DFT results

## orthorhombic OsB2 [Pmmn], at 6 GPa
HSE06 results
density of states within about 0.2 eV of the Fermi level: 0.132 states/eV per atom

## L12 Cu3Pd [Pm-3m], at a pressure of 3 GPa
rMS-RPBEl results
density of states within about 0.2 eV of the Fermi level: 0.384 states/eV per atom
mean Fermi velocity: 6.916 10⁵ m/s

## ordered Hf1.5Ti0.5Pd [P4mm], (001)-plane biaxial strain: -2.4%, cell clamped out of plane
TM results
density of states within about 0.2 eV of the Fermi level: 0.633 states/eV per atom
energy relative to the unstrained cell: 23.62 meV/atom
mean in-plane stress, positive in tension: -8.862 GPa

## PtPdScY [Amm2]
r2SCAN+SOC results
density of states within about 0.2 eV of the Fermi level: 0.631 states/eV per atom
mean Fermi velocity: 4.196 10⁵ m/s